Calculated properties

Rb2NaMnO4 in P21/m | LDA | maximum spin magnetic moment on a single atom: 1.345 Bohr magnetons
Gd$_2$OS$_2$ in P2$_1$/c, monoclinic, (110) surface plane, 10.6 Å film | PBEsol | electron affinity: 3.46 eV
W$_2$VGeSi$_5$ in Fmm2, orthorhombic, (100) surface plane, 4.5 Å film | HISS (remark: doubtful: it includes the strain energy of another functional's geometry) | specific surface energy: 2.37 J/m2
Cd$_4$AsSe$_2$I in I$\bar{4}$2m, tetragonal, chlorine replacing selenium (Cl$_\text{Se}$), 1 in 8 | PBEsol+D3(BJ) | theoretical largest gap near E$_F$: 0.286 eV | theoretical gap between the highest occupied and lowest unoccupied levels: 0.000 eV
Ti4CrAlN2 in P-6m2, (11-20) surface, 4.4 Å film | r2SCAN | mean distance to the closest neighbouring atom: 2.103 Å | slab thickness between the outermost nuclei: 2.886 Å | shortest interatomic distance: 1.928 Å
HfSeTe in C2/m, monoclinic, isolated sheet, 1 layer | r2SCAN+D3(BJ) | electron affinity: 4.80 eV
PtSnTiSe$_6$ in P312, trigonal, isolated sheet, 1 layer | r2SCAN+rVV10 | ionization energy: 5.93 eV
wurtzite CdSe, (10$\bar{1}$0) surface plane, 11.2 Å film | vdW-DF2 | electron affinity: 4.79 eV; vs measured: CdSe (hexagonal, P63mc): electron affinity = 4.95 eV
Rh$_5$Sc$_2$B$_2$Ge in P4/mbm, tetragonal, zirconium replacing scandium (Zr$_\text{Sc}$), 1 in 8 | PBEsol | substitutional energy: 0.36 eV
BaSnO3 in R-3, (11-20) surface, 8.5 Å film | HSE12 | electron affinity: 2.33 eV; vs measured: BaSnO3 (Pm-3m): electron affinity = 3.91 eV
ordered Li$_3$As$_{0.5}$Sb$_{0.5}$ in P$\bar{6}$m2, hexagonal, neutral oxygen in an interstitial position (O$_\text{i}$), 24-atom cell | Hartree-Fock | theoretical largest gap near E$_F$: 6.098 eV | theoretical gap between the highest occupied and lowest unoccupied levels: 6.098 eV
SnBaS$_3$ in Pnma, orthorhombic | r2SCAN+D3(BJ) | formation energy from the elements: -1.45 eV/atom
Sn$_{12}$CuAu$_6$ in R$\bar{3}$, rhombohedral, (0001) surface plane, 7.6 Å film | r2SCAN | work function Φ: 4.33 eV
Hg$_3$Cd$_4$Se$_3$Te$_4$ in Cm, monoclinic, neutral selenium vacancy (V$_\text{Se}$) (site 2 of 3), 42-atom cell, from the pure elements | HSE06 (remark: doubtful: it includes the strain energy of another functional's geometry) | E$_{form}$: 2.28 eV
NiCaCN in P4/nmm, tetragonal, (100) surface plane, 6.8 Å film | TM (remark: doubtful: the average over energy may be far from the value at the Fermi level itself, and can even change the other way) | D(E) averaged from about 0.2 eV below to about 0.2 eV above E$_F$: 0.438 states/eV per atom
GaNaCl$_4$ in P2$_1$2$_1$2$_1$, orthorhombic, cadmium replacing sodium (Cd$_\text{Na}$), 1 in 4 | N12-SX (remark: doubtful: the run may have ended in a false, metastable or unconverged electronic or spin state) | theoretical largest gap near E$_F$: 3.748 eV | theoretical gap between the highest occupied and lowest unoccupied levels: 0.000 eV | total spin magnetic moment of the cell: 0.000 Bohr magnetons | maximum spin magnetic moment on a single atom: 0.000 Bohr magnetons